glassy InGaZnO<sub>4</sub>, O atom (bonded to 2 In and 1 Zn; 3.21 Å from the defect) at an O vacancy (charge 0; the missing O was bonded to 1 In, 1 Ga and 1 Zn; nearest metals In at 1.8 Å, Zn at 1.9 Å, Ga at 2.3 Å, In at 2.9 Å and In at 3.5 Å) / HSE06 on r2SCAN geometries (remark: such values missed their lab check; a learned potential made the glass) / nuclear quadrupole coupling constant C_Q of ¹⁷O 5.04 MHz